Calculated properties

monoclinic HfO2, Cu in an interstitial position (Cu_{i}), lowest-energy structure on the migration pathway by GGA-PBEsol (remark: not checked against measurements) -> minimum eigenvalue of the elastic dipole tensor P(q = +1), electron chemical potential at the VBM (positive for a defect that expands the host) 3.2 eV, middle principal elastic dipole moment at charge +1, Fermi level at VBM (sign convention: positive expands the crystal) 6.0 eV, highest elastic dipole principal value for the defect with charge +1, Fermi level at the top of the valence band (expansion positive) 12.7 eV
3C-SiC, C vacancy (V_{C}), lowest-energy configuration for each charge state by r²SCAN (remark: not checked against measurements) -> minimum eigenvalue of the elastic dipole tensor P(q = +1), electron chemical potential at the VBM (positive for a defect that expands the host) -4.8 eV, middle principal elastic dipole moment at charge +1, Fermi level at VBM (sign convention: positive expands the crystal) -4.8 eV, highest elastic dipole principal value for the defect with charge +1, Fermi level at the top of the valence band (expansion positive) 5.6 eV